First-principles data

When AlCu [R-3m] (on the lattice of PtCu) is calculated with DFT-PBEsol, the in-plane ρλ product is 7.494 10⁻¹⁶ Ω m² and the ρ × λ parallel to the c axis is 9.871 10⁻¹⁶ Ω m².